CaHf2TeO8 (Cmmm) by DFT-r2SCAN -> elastic constant C44 63.7 GPa, elastic constant C55 99.3 GPa, elastic constant C66 42.9 GPa
Sr2Pt2GaSn3 (Cm) by DFT-r2SCAN -> elastic constant C46 -1.1 GPa
MoIrSi (No. 62) by DFT-r2SCAN -> elastic constant C11 382 GPa, elastic constant C12 206 GPa, elastic constant C13 187 GPa, elastic constant C22 430 GPa, elastic constant C23 188 GPa, elastic constant C33 513 GPa
SrBiMnSbO6 (Pc) by r²SCAN+U -> elastic constant C44 69.8 GPa, elastic constant C55 67.1 GPa, elastic constant C66 44.3 GPa, elastic constant C15 6.2 GPa, elastic constant C25 3.4 GPa, elastic constant C35 7.7 GPa
YAl₄ (No. 74) by DFT-r2SCAN -> elastic constant C11 165 GPa, elastic constant C12 44.0 GPa, elastic constant C13 41.2 GPa, elastic constant C22 138 GPa, elastic constant C23 37.9 GPa, elastic constant C33 187 GPa
YRu₂Sb₂ (No. 139) by DFT-r2SCAN -> elastic constant C11 180 GPa, elastic constant C12 118 GPa, elastic constant C13 90.1 GPa, elastic constant C33 200 GPa, elastic constant C44 36.8 GPa, elastic constant C66 72.8 GPa
Y₂Co₂Ag (No. 65) by DFT-r2SCAN -> elastic constant C11 132 GPa, elastic constant C12 49.2 GPa, elastic constant C13 52.8 GPa, elastic constant C22 125 GPa, elastic constant C23 48.6 GPa, elastic constant C33 117 GPa
CrNiIr₂ (No. 47) by DFT-r2SCAN -> elastic constant C11 464 GPa, elastic constant C12 190 GPa, elastic constant C13 102 GPa, elastic constant C22 359 GPa, elastic constant C23 186 GPa, elastic constant C33 500 GPa
Rh₅Ga₄Sn (No. 123) by DFT-r2SCAN -> elastic constant C11 317 GPa, elastic constant C12 128 GPa, elastic constant C13 148 GPa, elastic constant C33 293 GPa, elastic constant C44 41.7 GPa, elastic constant C66 60.4 GPa
MgInCrO4 (P4122) by r²SCAN+U -> elastic constant C11 283 GPa, elastic constant C12 95.2 GPa, elastic constant C13 153 GPa, elastic constant C33 222 GPa, elastic constant C44 95.8 GPa, elastic constant C66 38.2 GPa
Y₄Ni₂AlGe₄ (No. 12) by DFT-r2SCAN -> elastic constant C11 177 GPa, elastic constant C12 75.4 GPa, elastic constant C13 36.1 GPa, elastic constant C22 183 GPa, elastic constant C23 58.8 GPa, elastic constant C33 185 GPa
ytterbium fluoride selenite (No. 14) by DFT-r2SCAN -> elastic constant C46 -3.5 GPa
CuZrTiS4 (Imma) by DFT-r2SCAN -> elastic constant C11 140 GPa, elastic constant C12 59.3 GPa, elastic constant C13 68.3 GPa, elastic constant C22 153 GPa, elastic constant C23 70.8 GPa, elastic constant C33 134 GPa
CuCrSnSe₄ (No. 74) by DFT-r2SCAN -> elastic constant C44 44.4 GPa, elastic constant C55 42.8 GPa, elastic constant C66 24.7 GPa
SrIr3Ga4 (P4/mmm) by DFT-r2SCAN -> elastic constant C11 191 GPa, elastic constant C12 85.2 GPa, elastic constant C13 117 GPa, elastic constant C33 197 GPa, elastic constant C44 40.6 GPa, elastic constant C66 22.7 GPa
AsN₂Se₂ (No. 12) by r²SCAN+rVV10 -> elastic constant C44 3.5 GPa, elastic constant C55 3.4 GPa, elastic constant C66 18.1 GPa, elastic constant C15 -2.0 GPa, elastic constant C25 2.4 GPa, elastic constant C35 -0.9 GPa
WNiPt (Imm2) by DFT-r2SCAN -> elastic constant C44 176 GPa, elastic constant C55 78.5 GPa, elastic constant C66 168 GPa
YRhAl₄ (No. 63) by DFT-r2SCAN -> elastic constant C11 187 GPa, elastic constant C12 46.9 GPa, elastic constant C13 76.1 GPa, elastic constant C22 193 GPa, elastic constant C23 64.8 GPa, elastic constant C33 143 GPa
GaGeSe₃ (No. 162) by r²SCAN+rVV10 -> elastic constant C11 121 GPa, elastic constant C12 42.5 GPa, elastic constant C13 8.8 GPa, elastic constant C33 33.1 GPa, elastic constant C44 5.4 GPa, elastic constant C15 1.6 GPa
Cu₂C₅NH₄SCl (No. 7) by DFT-r2SCAN -> elastic constant C46 -4.8 GPa
MgZrIrCu (No. 216) by DFT-r2SCAN -> elastic constant C11 179 GPa, elastic constant C12 130 GPa, elastic constant C44 72.4 GPa
rhombohedral bismuth(III) iodide by r²SCAN+rVV10 -> elastic constant C11 25.2 GPa, elastic constant C12 8.1 GPa, elastic constant C13 6.0 GPa, elastic constant C33 19.3 GPa, elastic constant C44 5.9 GPa, elastic constant C14 0.0 GPa
CuVO3 (Im-3) by DFT-r2SCAN -> elastic constant C11 435 GPa, elastic constant C12 146 GPa, elastic constant C44 92.1 GPa
CaRuIn₄ (No. 51) by DFT-r2SCAN -> elastic constant C11 93.1 GPa, elastic constant C12 65.0 GPa, elastic constant C13 45.8 GPa, elastic constant C22 67.5 GPa, elastic constant C23 60.4 GPa, elastic constant C33 95.4 GPa
Ag₈Al₂Sn (No. 12) by DFT-r2SCAN -> elastic constant C11 145 GPa, elastic constant C12 90.2 GPa, elastic constant C13 65.7 GPa, elastic constant C22 119 GPa, elastic constant C23 86.5 GPa, elastic constant C33 145 GPa
Er₂Zn₁₇ (No. 166) by DFT-r2SCAN -> elastic constant C11 184 GPa, elastic constant C12 59.8 GPa, elastic constant C13 49.2 GPa, elastic constant C33 194 GPa, elastic constant C44 61.0 GPa, elastic constant C14 -3.0 GPa
Sr₂CeS₄ (No. 55) by r²SCAN+rVV10 -> elastic constant C11 98.2 GPa, elastic constant C12 35.7 GPa, elastic constant C13 38.3 GPa, elastic constant C22 66.3 GPa, elastic constant C23 41.4 GPa, elastic constant C33 100 GPa
TiNbTe4 (P2/m) by r²SCAN+rVV10 -> elastic constant C44 16.8 GPa, elastic constant C55 16.6 GPa, elastic constant C66 35.1 GPa, elastic constant C15 -6.1 GPa, elastic constant C25 6.3 GPa, elastic constant C35 0.0 GPa
BaCu₂SnSeS₃ (No. 1) by r²SCAN+rVV10 -> elastic constant C44 20.8 GPa, elastic constant C55 18.9 GPa, elastic constant C66 17.8 GPa, elastic constant C14 8.4 GPa, elastic constant C15 3.8 GPa, elastic constant C16 7.5 GPa
La₅ZnPb₃ (No. 193) by DFT-r2SCAN -> elastic constant C11 85.5 GPa, elastic constant C12 48.4 GPa, elastic constant C13 26.9 GPa, elastic constant C33 68.5 GPa, elastic constant C44 21.2 GPa
Tl₅BiS₄ (No. 12) by r²SCAN+rVV10 -> elastic constant C11 56.5 GPa, elastic constant C12 16.3 GPa, elastic constant C13 11.0 GPa, elastic constant C22 59.2 GPa, elastic constant C23 29.4 GPa, elastic constant C33 35.6 GPa
LaPdSn₂ (No. 11) by DFT-r2SCAN -> elastic constant C46 4.3 GPa